Calculated properties

biphosphammite (H6PNO4), Ge replacing P, site fraction 1/4 by vdW-DF-cx (remark: doubtful: it includes the strain energy of another functional's geometry) => substitution energy 4.65 eV
ZrNbAlC (P6_3mc), Ga replacing Al, site fraction 1/8 by DFT-PBEsol => substitution energy -0.20 eV
IrAl2 (P31m), Sn replacing Al (13-fold site), site fraction 1/36 by DFT-PBEsol => substitution energy 1.26 eV
Rb2Po3 (Cc), Cs substituting for Rb (site 2 of 2), 1 in 12 by DFT-r2SCAN => substitution energy -0.07 eV
TaMo3S4Se4 (P1), P substituting for Se (site 3 of 4), 1 in 8 by HSE06+D3(BJ) (remark: doubtful: it includes the strain energy of another functional's geometry) => substitution energy 1.50 eV
In2S (indium(I) sulfide) (R-3m), Cd replacing In (3-fold site), site fraction 1/16 by DFT-r2SCAN => substitution energy -0.21 eV
TiS3 (titanium trisulfide) (P2_1/m), Al replacing S (site 2 of 3), site fraction 1/24 by rVV10 => substitution energy 0.45 eV
PtPdSi (Pnma), Au replacing Pd, site fraction 1/8 by DFT-HSE06 => substitution energy 1.47 eV
MgLaCuGa2 (I-4m2), Cd replacing Mg, site fraction 1/5 by DFT-HSE06 => substitution energy -0.07 eV
chalcopyrite cadmium germanium arsenide, Mg replacing Ge, site fraction 1/8 by LAK (remark: doubtful: it includes the strain energy of another functional's geometry) => substitution energy 0.55 eV
cubic niobium-tin, Ga replacing Sn, site fraction 1/8 by DFT-PBEsol => substitution energy 0.12 eV
PdAu9Ag2 (P4/mmm), Ga replacing Au (site 3 of 4), site fraction 1/36 by PET-MAD-S 1.6 (machine-learned potential) => substitution energy -0.16 eV
Ti4W4C5 (R3m), Hf replacing Ti (3-fold site), site fraction 1/8 by SCAN+rVV10 (remark: doubtful: it includes the strain energy of another functional's geometry) => substitution energy 0.21 eV
alpha-NbPd3, Ti replacing Pd (site 2 of 2), site fraction 1/27 by PET-MAD-S 1.6 (machine-learned potential) => substitution energy 0.49 eV
Ti6Ir7Al16 (Fm-3m), Cd replacing Al (13-fold site), site fraction 1/16 by DFT-r2SCAN => substitution energy 1.90 eV
Ba2Mg4InGa3 (P-4m2), Zn replacing Mg (site 2 of 3), site fraction 1/16 by DFT-r2SCAN => substitution energy 0.09 eV